Computed values

1. the gas-phase ion-pair formation e⁻ + SOF4 → SOF3⁺ + F⁻ + e⁻: B2GP-PLYP-D3(BJ)//ωB97X-D3(BJ) (remark: not checked against measurements) thermochemical threshold at 0 K 8.90 eV
2. polar orthorhombic (Pca21) Hf0.5Zr0.5O2 with Sc on 12.5% of the cation sites and compensating vacancies on 3.12% of the O sites, (111) film at -2% biaxial strain, one quasi-random Hf14Zr14Sc4O62 cell: HSE06 on r2SCAN+rVV10 geometries (remark: not checked against measurements; the polar phase is strongly distorted) calculated energy gap (counting any defect levels) 5.3 eV
3. pristine Cu(100), ordered monolayer of the phosphonic acid C12H27O3P (R-PO(OH)2 → RPO3* + H2, R = dodecyl), Γ = 5.26 molecules nm⁻², 2/cell: rev-vdW-DF2 (remark: this kind of calculation missed its lab check) height of the monolayer's topmost atom above that of the uncoated surface, excluding hydrogen atoms 16.0 Å
4. aqueous cleavage of the Sn-O bond of Sn(OH)3-OGa(OH)2(H2O) (a cluster model of an oxide of In, Ga, Zn or Sn, such as IGZO or ITO) by water, hydrolysis in pure water, 3 additional explicit water molecules: r2SCAN-D4/SMD//B3LYP-D4 (remark: this method missed its lab check; the metal has fewer neighbors than in many solids, so may react far more easily than its film; the metal may hold too few waters; ωB97M-V's barriers on metals are below measured ones; forms with a further bridge, which can be much lower, were left out) ΔG‡ at 25 °C (maximum rise in G from the reactants or any prior minimum) 43.5 kJ/mol, log10(k_Eyring/s⁻¹) per bond at 25 °C in pure water 5.2
5. a-SiO₂ (4.1 OH/nm²), surface O atom (bonded to Si, and to Si of the adsorbate; 0.4 Å below the adsorbate-free surface's top heavy atom) beside the adsorbed product of the step O-H* + SiMe3(OMe) → O-SiMe2(OMe)* + CH4, at a coverage of 0.69/nm²: r2SCAN+rVV10 (remark: one small patch, and a learned potential made the glass; the surface is metastable, as it has a lower form; the product may have lower forms) internuclear distance of the oxygen-silicon bond 1.60 Å, interatomic distance of the O-Si bond (substrate to adsorbate) 1.64 Å
6. the second transition state in the aqueous cleavage of the Si-N bond of Si(NH2)3-NH2 (a cluster model of silicon nitride) by OH⁻, 3 further explicit waters, etchant at 1 mol/L, associative path; at this point: H transfer: ωB97M-V/SMD//B3LYP-D4 Si-N Wiberg bond order (bond to the leaving group) 0.51, IAO-derived charge of the silicon center 1.70 e, q_IAO(leaving N) -0.90 e
7. gaseous FeOF, name: fluorooxoiron: ωB97M-V//ωB97X-D3(BJ) (remark: the quartet is spin-contaminated, so the true gap may differ much; a ground state's spin is unsure) electronic energy difference E(quartet) − E(sextet) 0.00 eV
8. elimination of a neutral Br atom from gaseous CH₂FBr⁻ (a loosely bound anionic complex) to form CH₂F⁻: ωB97M-V//ωB97X-D3(BJ) (remark: not checked against measurements) ΔE_diss(0 K) 3.31 eV
9. tungsten disilicide, [11̄0] step on the (110) surface, C11b structure, unreconstructed, one layer high, from the vicinal (2 2 -1) surface with terraces 15.6 Å wide, second lowest-energy edge termination in PBEsol at midway chemical potentials, whose least coordinated atom is Si with 5 neighbours, stoichiometric: GGA-PBEsol drop in ledge energy per repeat length on geometry optimization 272 meV, total coordination deficit per step period relative to the terraces (r_cut = 3.13 Å) 4, repeat distance along the step 4.53 Å, height of the surface step 2.27 Å
10. the aqueous cleavage of the Al-N bond of Al(OH)2(H2O)-NHAl(OH)2(H2O) (a cluster model of AlN) by water (helped by NH3), 3 further explicit waters, etchant at 1 mol/L, hydrolysis: PBE0-D3(BJ)/SMD//B3LYP-D4 (remark: this method missed its lab check; the metal has fewer neighbors than in many solids, so may react far more easily than its film; the metal may hold too few waters; ωB97M-V's barriers on metals are below measured ones; forms with a further bridge, which can be much lower, were left out) ΔG‡ at 25 °C (maximum rise in G from the reactants or any prior minimum) 55.9 kJ/mol, log10 of the reaction rate per bond in 1/s from the Eyring equation at 25 °C with 1 M etchant 3.0
11. gallium antimonide (space group F4̄3m), P substituting for Sb at the (110) antiphase boundary, defect charge of 0: r2SCAN (VASP) (remark: not checked against measurements) segregation energy at the site closest to the fault plane (negative = bound) 0.150 eV, segregation energy at the lowest-energy site near the fault (negative = bound) -0.008 eV
12. m-Hf₀.₅Zr₀.₅O₂ (111) slab in vacuum (P21/c, 8 cation layers), interleaved Hf and Zr planes, each face modified by 4 replacement(s) of one O with 2 F per 49 Å² cell: r2SCAN+rVV10 (remark: not checked against measurements) average metal–oxygen bond distance for O bonded to 3 cations on the side with the lower vacuum level 2.06 Å, average net charge from Bader partitioning for oxygen bonded to 3 cations at the surface with the lower vacuum energy level -1.27 e, average metal–oxygen bond distance for O bonded to 4 cations on the side with the lower vacuum level 2.22 Å, average net charge from Bader partitioning for oxygen bonded to 4 cations at the surface with the lower vacuum energy level -1.35 e
13. [CrF₃(H₂O)]− in water, square planar, quintet: ωB97M-V/SMD//B3LYP-D4 with no outer waters minimum chromium–fluorine Wiberg bond index 0.35, largest Cr–F Wiberg bond order 0.38, Wiberg bond index between chromium and the aqua ligand 0.23
14. Lu-doped wurtzite Ga₀.₇₅Sc₀.₂₅N with Lu on 4.17% of cation sites, zero stress, single Ga₃₄Sc₁₂Lu₂N₄₈ SQS, homogeneous polarization switching via the nonpolar h-BN-like phase: DFT-LDA (remark: not checked against measurements) switching barrier Eb 222.3 meV per formula unit, relative energy of the reversed state (initial state = 0, dopants not redistributed) 3.6 meV per formula unit, Ps along c (ΔP/2) 120.4 μC/cm²
15. brookite TiO₂(001) (Pbca, free-standing slab, 6 cation layers), indexed with a = 9.2 Å, b = 5.4 Å, c = 5.1 Å, coverage of 5 HF per 50 Å² on each surface: r2SCAN+rVV10 (remark: not checked against measurements) bond length averaged over cation layer 1 as counted from each of the two surfaces 1.908 Å, bond length averaged over cation layer 2 as counted from each of the two surfaces 1.944 Å, bond length averaged over cation layer 3 as counted from each of the two surfaces 1.943 Å
16. a free-standing (010) film of 4 cation layers cut from polar orthorhombic (Pca21) HfO2, polar axis c, with 2 × (O replaced by 2 F) on each face per 26 Å² cell: PBEsol on r2SCAN+rVV10 geometries (remark: not checked against measurements) bulk energy of the parent phase with respect to monoclinic P21/c bulk 60.0 meV per cation
17. Si2N2O (space group Cmc21), Sn on Si's site, charge 0, atom: N with 2 Si at 1.70 Å and 1 Sn at 1.97 Å, 2.0 Å from the defect: PBEsol ΔSCF on r2SCAN geometries (remark: such values missed their lab check) EB(N 1s) − EB(N 1s, perfect crystal) -0.21 eV
18. amorphous Al₂O₃ with 7.2 F atoms/nm², O atom (bonded to 2 H, and to Al of the surface; donating an H bond to F) of intact adsorbed H2O, at a coverage of 0.90/nm²: r2SCAN ΔSCF on r2SCAN+rVV10 geometries (remark: not checked against measurements; one small patch, and a learned potential made the glass; the surface is metastable, as it has a lower form; a bond of the surface opens) O 1s core-level shift with respect to O bound to 2 H atoms in gaseous H₂O 1.82 eV, ΔBE_initial(O 1s) vs. O bonded to 2 H in H₂O(g) 3.21 eV, final-state term of ΔBE(O 1s) vs. gas-phase H₂O (reference O bonded to 2 H) -1.39 eV
19. Gd-doped wurtzite GaN with Gd on 8.33% of cation sites, 0% biaxially strained (0001) film, disorder represented by a single Ga₄₄Gd₄N₄₈ SQS, concerted polarization flip through the flat-layered hexagonal structure: DFT-LDA (remark: the same calculation in r2SCAN+rVV10 missed its lab check; real films switch at far lower fields) ideal coercive field from the steepest point of the switching energy profile, forward 42.1 MV/cm, intrinsic Ec from the steepest slope of the path (backward) 42.1 MV/cm
20. InGaZnO₄ in the amorphous phase, O atom (of a hydroxyl; neighbours Ga at 1.89 Å (which has 4 O), Zn at 2.03 Å (4 O); H at 0.984 Å; 0.98 Å from the defect) at interstitial H (charge +1; as a hydroxyl; nearest metals Ga at 2.3 Å, Ga at 2.4 Å, Zn at 2.6 Å, Zn at 2.6 Å and Ga at 2.9 Å): HSE06 on r2SCAN geometries (remark: such values missed their lab check; a learned potential made the glass) NQCC C_Q for ¹⁷O 7.65 MHz, quadrupolar asymmetry parameter ηQ 0.37
21. Al(100) slab, initially bare, with F surface coverage of 12.6 atoms per square nanometre, reaction HF(g) → F(surface) + 1/2 H2(g), A = 1.27 nm² per surface cell: RPBE//r2SCAN+rVV10 (remark: r2SCAN+rVV10 missed its lab check; a rebuilt layer, which a real surface needn't reach) coverage-averaged reaction energy, 0 → this coverage -1.52 eV
22. amorphous Si₃N₄ with 4.3×10¹⁴ cm⁻² NH₂ and 4.3×10¹⁴ cm⁻² NH, full inhibitor layer of 1,2,4-triazole (bound by triazole + NH2* → C2H2N3* + NH3), surface cell area 1.16 nm², 3.4 molecules nm⁻²: HSE06-D3(BJ)//r2SCAN+rVV10 (remark: r2SCAN+rVV10 missed its lab check on layers' densities and losses; one patch of a glass that a learned potential made; the slab has a lower form; this layer may not form) average ΔE of reaction per molecule -0.26 eV, re-adsorption reaction energy of the least strongly bound molecule -0.01 eV
23. aluminum-doped HfO₂ in the polar Pca2_1 phase, Al on 6.25% of cation sites with compensating V_O on 1.56% of O sites, (001) film, εxx = εyy = -3%, single SQS cell (Hf₃₀Al₂O₆₃): r2SCAN+rVV10 Bader charge of Al (average) 2.60 e, Bader charge of Hf (average) 2.72 e, Bader charge of O (average) -1.38 e
24. Si-terminated TiSi(210) slab with CH₃CH₂CH₂C adsorbed (bulk axes b < c < a): r2SCAN+rVV10//rev-vdW-DF2 (remark: the same calculation in rev-vdW-DF2 missed its lab check) formation energy referenced to gas-phase CH₄ and H₂ 3.10 eV
25. L12 Pt₃Zr, cell and coordinates from the r²SCAN meta-GGA: HSE ballistic conductance per unit area across the (001) plane 0.0905 ×10¹⁵ S/m², ballistic conductance per unit area across the (110) plane 0.101 ×10¹⁵ S/m², ballistic conductance per unit area across the (111) plane 0.105 ×10¹⁵ S/m²
26. aqueous oxidation of the Si-H bond of Si(AsH2)(SiH3)(OH)-H (a cluster model of silicon with arsenic) by peracetic acid, alternative path (not the lowest found) via multi-step oxidation, 3 extra explicit waters, 1 M etchant: ωB97M-V/SMD//B3LYP-D4 (remark: this method missed its lab check) ΔG‡ at 25 °C (maximum rise in G from the reactants or any prior minimum) 117.6 kJ/mol
27. gas-phase ion-pair formation e⁻ + AlMe2(SH) → AlMe(SH)⁺ + CH3⁻ + e⁻: PBE0-D3(BJ)//ωB97X-D3(BJ) (remark: not checked against measurements) thermochemical threshold at 0 K 10.20 eV
28. P42/nmc tetragonal HfO₂ containing 12.5% lanthanum and 6.25% tungsten on the metal sites, cell and ions relaxed to zero stress, single Hf₂₆La₄W₂O₆₄ SQS cell: HSE06 on r2SCAN+rVV10 geometries (remark: the same calculation in r2SCAN+rVV10 missed its lab check; the tetragonal cell is distorted, and is tetragonal only on average) ΔE relative to the polar Pca2_1 phase -23.9 meV per formula unit
29. vanadium disilicide (space group P6₂22), off-center Cl on the V site: LAK + defect scattering theory (remark: not checked against measurements; only the initial slope, as a whole at.% may add far less) direction-averaged residual resistivity per atomic percent in the dilute limit 79.2 μΩ cm per at.%
30. the second intermediate in the aqueous cleavage of the Si-O bond of Si(OSiH3)2(OH)-OSiH3 (a cluster model of SiO2) by NH3, 3 further explicit waters, etchant at 1 mol/L, associative path; at this point: adduct: B3LYP-D4/C-PCM Si–O_LG distance (LG: leaving group) 1.728 Å, length of the new Si-N bond 1.969 Å, bond angle between the newly attached and departing groups 175 deg
31. amorphous ternary oxide containing indium and zinc in a mole ratio of 2 to 1, In atom (bonded to 5 O at 2.04 to 2.18 Å), melt-quench model no. 1, without defects: LAK on r2SCAN geometries (remark: such values missed their lab check, which had only other elements; a learned potential made the glass) C_Q (e²qQ/h) of ¹¹⁵In 273 MHz
32. amorphous multicomponent oxide with In, Ga and Zn cations in a mole ratio of 10:1:1, O atom (neighbours Ga at 1.88 Å (which has 4 O), In at 2.09 Å (5 O), In at 2.18 Å (5 O), In at 2.58 Å (6 O); 2.48 Å from the defect) at an O vacancy (charge +2; the missing O was bonded to 3 In; nearest metals In at 2.3 Å, In at 2.3 Å, In at 2.5 Å, In at 3.1 Å and In at 3.2 Å): r2SCAN with half a core hole (remark: such values missed their lab check; a learned potential made the glass) defect-induced shift of the same atom's O K-edge onset -0.26 eV, O K-edge XAS spectral centroid relative to that of the same atom in the absence of the defect 0.00 eV